First-principles data

[r²SCAN+rVV10 on r²SCAN geometries] initially bare W(110), then modified (added F: 7.1 per nm²), recoil ejection of WF from the surface, kick along the outward normal to the group WF as a whole with ligands that it shared with its neighbours, which has 10 W-W, 1 W-F and 1 F-W bonds to the surface and whose W lies 1.55 Å below the highest atom, 0.85 nm² cell at 0 K (remark: the same calculation in r2SCAN missed its lab check on differences between elements' cohesive energies): unrelaxed removal energy of neutral WF (all atoms fixed) = 10.28 eV
[PBEsol on r²SCAN geometries] Si(111), with one Cl on each top Si atom, then modified (Cl replaced by F: 2.6 per nm²), recoil ejection of F from the surface, kick along the outward normal to the F atom, which has 1 F-Si bond to the surface and lies 0.45 Å below the highest atom, 1.15 nm² cell at 0 K (remark: the same calculation in r2SCAN missed its lab check on differences between elements' cohesive energies): energy required to fully detach neutral F without re-optimisation of any atomic positions = 6.09 eV
[DFT (r2SCAN)] bare β-Si3N4(10-10), recoil ejection of Si from the surface, Si recoil perpendicular to and away from the surface, site 0.55 Å below the outermost atom, 4 Si–N surface bonds, cell area 1.32 nm², 0 K (remark: not checked against measurements): energy required to fully detach neutral Si without re-optimisation of any atomic positions = 13.46 eV
[DFT (r2SCAN)] reconstructed OH-terminated amorphous Al2O3 surface with 0.9 HCl/nm² added, recoil ejection of Cl from the surface, Cl recoil perpendicular to and away from the surface, site 0.34 Å below the outermost atom, 1 Cl–Al surface bond, cell area 1.11 nm², 0 K (remark: not checked against measurements; a learned potential made the glass): energy required to fully detach neutral Cl without re-optimisation of any atomic positions = 5.52 eV
[DFT (r2SCAN)] (-111) surface of monoclinic HfO2, originally clean, then dosed with 0.8 HCl per nm², recoil ejection of HfCl from the surface, HfCl kicked as a unit along the outward surface normal, shared ligands included, bound by 6 Hf-O and 2 Cl-Hf bonds, Hf 1.82 Å below the topmost atom, 1.31 nm² supercell, T = 0 K (remark: not checked against measurements): unrelaxed removal energy of neutral HfCl (all atoms fixed) = 24.07 eV
[RPBE on r²SCAN geometries] fluorinated monoclinic ZrO2(001) surface with 7.5 bridging fluorine atoms per square nanometre, recoil ejection of ZrF2 from the surface, ZrF2 kicked as a unit along the outward surface normal, shared ligands included, bound by 4 Zr-O and 2 F-Zr bonds, Zr 1.14 Å below the topmost atom, 1.07 nm² supercell, T = 0 K (remark: not checked against measurements): unrelaxed removal energy of neutral ZrF2 (all atoms fixed) = 14.48 eV
[DFT (r2SCAN)] initially bare Al(110), then modified (added F: 26.7 per nm²), recoil ejection of F from the surface, kick along the outward normal to the F atom, which has 2 F-Al bonds to the surface and is outermost, 0.90 nm² cell at 0 K (remark: this method missed its lab check on differences between elements' cohesive energies): energy required to fully detach neutral F without re-optimisation of any atomic positions = 7.87 eV
[PBEsol on r²SCAN geometries] initially clean Mo(100) surface with S at a coverage of 5.1 × 10¹⁴ cm⁻², recoil ejection of Mo from the surface, outward kick perpendicular to the surface on the Mo atom (9 Mo-Mo plus 2 Mo-S surface bonds, 1.06 Å below the top atom), 0.79 nm² supercell at 0 K (remark: the same calculation in r2SCAN missed its lab check on differences between elements' cohesive energies): energy required to fully detach neutral Mo without re-optimisation of any atomic positions = 8.18 eV